| Compound | Space group | Theory | Remark | Result |
|---|---|---|---|---|
| C8H8Br2CoN4 | I4122 | r2SCAN+rVV10 | - | highest phonon frequency 3220 cm-1; mean phonon frequency 1026 cm-1; Debye temperature of the mean phonon frequency 1968 K; widest phonon gap 1566 cm-1; zero point energy 190.8 meV/atom; isochoric specific heat at 298 K 0.640 J/(g K) |
| Ge2TeSe | R-3m, no. 166 | r2SCAN | has imaginary modes; may be too low, without LO-TO splitting | highest phonon frequency 189 cm-1 |
| KBC4N4 | I41/a, no. 88 | r2SCAN | - | highest phonon frequency 2301 cm-1; mean phonon frequency 593 cm-1; Debye temperature of the mean phonon frequency 1137 K; widest phonon gap 1326 cm-1; zero point energy 110.3 meV/atom; isochoric specific heat at 298 K 1.10 J/(g K) |
| LiSrFeF6 | P21/c, no. 14 | r2SCAN+U | - | highest phonon frequency 602 cm-1; highest longitudinal phonon frequency at gamma 602 cm-1; mean phonon frequency 271 cm-1; Debye temperature of the mean phonon frequency 519 K; widest phonon gap 8 cm-1; zero point energy 50.3 meV/atom |
| quartz-type boron phosphate | P3121, no. 152 | r2SCAN | - | highest phonon frequency 1305 cm-1; highest longitudinal phonon frequency at gamma 1305 cm-1; mean phonon frequency 641 cm-1; Debye temperature of the mean phonon frequency 1229 K; widest phonon gap 126 cm-1; zero point energy 119.1 meV/atom |
| α-cobalt metavanadate | - | r2SCAN+U | - | highest phonon frequency 971 cm-1; highest longitudinal phonon frequency at gamma 967 cm-1; mean phonon frequency 402 cm-1; Debye temperature of the mean phonon frequency 772 K; widest phonon gap 0 cm-1; zero point energy 74.8 meV/atom |
| VMnAs | P4/nmm, no. 129 | r2SCAN | - | highest phonon frequency 328 cm-1; mean phonon frequency 197 cm-1; Debye temperature of the mean phonon frequency 377 K; widest phonon gap 0 cm-1; zero point energy 36.6 meV/atom; isochoric specific heat at 298 K 0.381 J/(g K) |
| AgMn2InS4 | I-42m, no. 121 | r2SCAN | - | highest phonon frequency 343 cm-1; highest longitudinal phonon frequency at gamma 343 cm-1; mean phonon frequency 188 cm-1; Debye temperature of the mean phonon frequency 360 K; widest phonon gap 52 cm-1; zero point energy 34.9 meV/atom |